Computed values

Task: estimate the optB88-vdW//rev-vdW-DF2 result for the reaction Hf(NH)F* → HfF* + NH* on Hf/N-terminated HfN(100) (remark: this method puts whole depositions too far uphill).
Answer: reaction energy (each species adsorbed separately) 2.30 eV

Task: estimate the r2SCAN+rVV10//rev-vdW-DF2 result for the reaction SiH3CH3* → SiH2CH3* + H* on Si-terminated tetragonal WSi2(112) precovered with 14.5 Si per nm² (1.24 nm² cell) (remark: not checked against measurements; the surface itself rearranges; the layer rearranges into a lower form than its reference; an adsorbed state may be short-lived; the search may have missed a lower arrangement of the layer).
Answer: reaction energy (each species adsorbed separately) -1.28 eV

Q: What does rev-vdW-DF2//r2SCAN+rVV10 give for the reaction H* + H* → H2(g) (recombinative desorption) at two bonded surface atoms (In-H and N-H) on otherwise clean InN(11-20) surface (1.40 nm² surface cell) (remark: not checked against measurements)?
A: The reaction energy (to the separated products) is 1.22 eV, the reaction energy (to the adsorbed products, before desorption) is 1.15 eV and the desorption energy of the gaseous product is 0.08 eV.

Q: What does RPBE//rev-vdW-DF2 give for the reaction SiFN(CH3)2* → SiN(CH3)2* + F* on Mo/Si-terminated tetragonal MoSi2(110) (remark: not checked against measurements)?
A: The reaction energy (each species adsorbed separately) is 0.62 eV.

Task: estimate the optB88-vdW//rev-vdW-DF2 result for the reaction CH3CH2OH* + F* → CH3CH2O* + HF* on Rh(111) precovered with 9.9 F per nm² (1.01 nm² cell) (remark: not checked against measurements; an adsorbed state may be short-lived).
Answer: reaction energy (each species adsorbed separately) -0.44 eV

Q: What does rev-vdW-DF2 give for the reaction Mo(CH2CHCH2)Cp(CO)2* + O* → MoCp(CO)2* + CH2CH(CH2)O* on Mo(111) (remark: this method puts whole depositions too far uphill)?
A: The reaction energy (each species adsorbed separately) is 0.64 eV.

Task: estimate the rev-vdW-DF2 result for SiFN(CH3)2* dissociation to SiN(CH3)2* and F* on NiSi(010) with mixed Ni/Si termination (indexed with b < a < c) (remark: not checked against measurements).
Answer: reaction energy (each species adsorbed separately) 0.11 eV

Q: What does optB88-vdW//rev-vdW-DF2 give for the reaction H2O* + O* → 2 OH* on Al/Cu-terminated θ-CuAl2(101) (remark: not checked against measurements)?
A: The reaction energy (each species adsorbed separately) is -0.12 eV.

Task: estimate the rev-vdW-DF2 result for the reaction Al(C2H5)2(dmap)* → Al(C2H5)2* + dmap* on Al/Cu-terminated η2-CuAl(001) (axes b < c < a) (dmap: 1-dimethylamino-2-propoxide) (remark: this method puts whole depositions too far uphill).
Answer: reaction energy (each species adsorbed separately) 0.33 eV

Task: estimate the r2SCAN+rVV10 result for the reaction GeH2* → GeH* + H* (decomposition of an adsorbed fragment; the group's H moves to a surface Ge atom that is bonded to its site) bridging neighbouring atoms of two dimers in one row (Ge and Ge) on Ge(001)-(2×1), bare except at the reaction site (2.56 nm² surface cell) (remark: not checked against measurements; other bonds change too; the surface rearranged as it relaxed).
Answer: reaction energy -0.47 eV

Q: What does r2SCAN+rVV10//rev-vdW-DF2 give for the reaction AlH2(acac)* → AlH2* + acac* on Al-terminated NiAl(100) (acac: acetylacetonate) (remark: this method puts whole depositions too far uphill; a bond is so stretched that an adsorbate may be little more than its pieces)?
A: The reaction energy (each species adsorbed separately) is 0.29 eV.

Q: What does rev-vdW-DF2 give for the AlH(CH3)2Cl* fragmentation step giving AlH(CH3)Cl* + CH3* on a RuAl(110) slab with an Al/Ru mixed termination (remark: this method puts whole depositions too far uphill)?
A: The reaction energy (each species adsorbed separately) is -0.77 eV.

Q: What does r2SCAN+rVV10//rev-vdW-DF2 give for the HfSi(210) surface reaction CH2OH* → CHOH* + H* (Si-terminated slab, cell edges b < c < a) (remark: not checked against measurements)?
A: The reaction energy (each species adsorbed separately) is -0.05 eV.

Q: What does r2SCAN+rVV10//rev-vdW-DF2 give for the reaction HF* → F* + H* on Al-terminated Ni2Al3(10-11) (remark: not checked against measurements)?
A: The reaction energy (each species adsorbed separately) is -2.26 eV.

Task: estimate the PBE0-D3(BJ) on r2SCAN+rVV10 geometries result for the reaction As-Se + HCl → As-Cl + H-Se of one molecule with one As-Se bond in amorphous-phase As2Se3 (attack on the As of one AsSe3 unit, at a 2.43 Å bond selected for a low-lying TS and product, leaving Se shared by 2 As at an angle of 88°) (remark: the same calculation in r2SCAN+rVV10 missed its lab check on reaction energies; a learned potential made the glass).
Answer: reaction energy (from the free gas and the empty glass, negative if favourable) -0.31 eV

Q: What does RPBE//r2SCAN+rVV10 give for the etch step (*Ge)2(*SiH)Ge• + XeF2(g) → (*Ge)2(*SiH)GeF + XeF(g) (the dangling bond taking F from XeF2) on Si0.5Ge0.5(100)-(2×1), with one H on each dimer atom (1.22 nm² cell) (remark: not checked against measurements; one random arrangement of the alloy; other bonds change too)?
A: The reaction energy (from the separated reactants to the adsorbed products, before desorption) is -4.51 eV.